Compound & Case & Functional & Remark & Stable charge q for EV ≤ EF ≤ EC of Si [e] \\
\hline
Si dangling bond (backed by three O) with added NH2 near the interface of nitrided SiO2 on Si(001) & within non-crystalline SiO2, 5.9 Å from interface no. 1 & HISS & one site in one model; shallow levels aren't counted; a lower structure may be missing & 0.00 \\